{"formula": "LiBGeO4", "sg": "I-4", "case": "+1.6% biaxial strain in the (001) plane", "xc": "DFT-PBEsol", "remark": "doubtful", "hole mass (harmonic mean over directions) [m_e]": 4.185}